GaBr₂I (C2/m) by rVV10 → formation energy from the elements -1.0 eV per atom
Sc₂ZrO (Cmmm) by DFT-HSE06 → formation energy from the elements -1.5 eV per atom
Ge₂BiSbS₅ (R3m) by r²SCAN+rVV10 → formation energy from the elements -0.3 eV per atom
AuRhO₂ (P6₃/mmc) by DFT-PBEsol → formation energy from the elements -0.5 eV per atom
Sc₂SiGeTe₆ (R3) by rev-vdW-DF2 (remark: doubtful: it includes the strain energy of another functional's geometry) → formation energy from the elements -0.7 eV per atom
SnSSe (P3m1) by r²SCAN+D3(BJ) → formation energy from the elements -0.5 eV per atom
ZrHf₂C₂ (Immm) by r²SCAN+D3(BJ) → formation energy from the elements -0.9 eV per atom
ZrCo₂BSi (I4mm) by SevenNet-l3i5 (machine-learned potential) → formation energy from the elements -0.7 eV per atom
ScCuSSe (P3m1) by MS1 → formation energy from the elements -1.2 eV per atom
CrCu₂Pd (P4/mmm) by DFT-PBEsol → formation energy from the elements 0.1 eV per atom
barium nickelate (P6₃mc) by DFT-PBEsol → formation energy from the elements -1.8 eV per atom
GaGeSb (P3̄m1) by DFT-PBEsol → formation energy from the elements 0.0 eV per atom
SrPdO3 (P6322) by rMS-RPBEl → formation energy from the elements -1.4 eV per atom
Hg₈S₃SeTe₄ (P3m1) by DFT (LDA) (remark: doubtful: it includes the strain energy of another functional's geometry) → formation energy from the elements -0.1 eV per atom
RaPbSe₂ (R3̄m) by PET-MAD-S 1.6 (machine-learned potential) → formation energy from the elements -1.4 eV per atom
RuCu₄Al₅ (P4/mmm) by DFT-HSE06 (remark: doubtful: it includes the strain energy of another functional's geometry) → formation energy from the elements -0.4 eV per atom